Calculated properties

C on N's site next to a vacancy of N in BN (F-43m) (charge +2, atom: B with 1 C at 1.48 Å and 2 N at 1.49 Å, 1.5 Å from the defect) was studied in r²SCAN, where its QTAIM atomic charge of B in the ground state equals 2.04 e and its Bader charge difference Δq of B (defective minus pristine crystal) equals -0.15 e.